{"formula": "Ta5VRhNi", "sg": "P1, triclinic", "case": "58% unlike-species pairs, P1 ordering", "xc": "optPBE-vdW", "calculated band gap [eV]": 0.0}
{"formula": "Ru4IrNiAl6", "sg": "P4mm, tetragonal", "xc": "MS-B86bl", "calculated band gap [eV]": 0.0}
{"formula": "Ag3CuSn2", "sg": "Amm2, orthorhombic", "xc": "OFR2", "calculated band gap [eV]": 0.0}
{"formula": "C14 Laves phase TaCo2", "case": "[11-20] axis strained uniaxially by +3%", "xc": "PBEsol+DMFT", "calculated band gap [eV]": 0.0}
{"formula": "C13H12N2O2", "sg": "P-1, triclinic", "xc": "rVV10", "calculated band gap [eV]": 2.1}
{"formula": "TaNb10", "sg": "C2/m, monoclinic", "case": "at p = 15 GPa", "xc": "AM05", "calculated band gap [eV]": 0.0}
{"formula": "C2Cl4N3P", "sg": "Cmcm, orthorhombic", "case": "[001] axis strained uniaxially by -3%", "xc": "DD-r2SCANH", "calculated band gap [eV]": 6.9}
{"formula": "Cs2TlAs", "sg": "Amm2, orthorhombic", "xc": "GGA-PBEsol", "calculated band gap [eV]": 0.3}
{"formula": "HfNbLiCuSn4", "sg": "Pmm2, orthorhombic", "case": "cell parameters taken from HfZrLiCuSn4", "xc": "AM05", "calculated band gap [eV]": 0.0}
{"formula": "TlHF2", "sg": "P63/mmc, hexagonal", "xc": "HSE", "calculated band gap [eV]": 4.9}
{"formula": "Ba2SrWSe6", "sg": "C2/m, monoclinic", "xc": "GW (G0W0@r2SCAN)", "remark": "doubtful", "calculated band gap [eV]": 0.7}
{"formula": "ordered MgSiSb0.5P0.5As", "sg": "C2, monoclinic", "case": "cell parameters taken from Cd2Si2SbPAs2", "xc": "HSE", "calculated band gap [eV]": 1.7}
{"formula": "NbRu4Al3", "sg": "Cmmm, orthorhombic", "case": "+0.8% biaxial strain parallel to (100)", "xc": "r²SCAN", "calculated band gap [eV]": 0.0}
{"formula": "SrTlO6Br", "sg": "P312", "xc": "HSE", "calculated band gap [eV]": 2.6}
{"formula": "WSnTe4", "sg": "Cm, monoclinic", "xc": "HSE03", "calculated band gap [eV]": 0.0}
{"formula": "Ta3Co2Mo4", "sg": "P-3m1", "xc": "HSE", "calculated band gap [eV]": 0.0}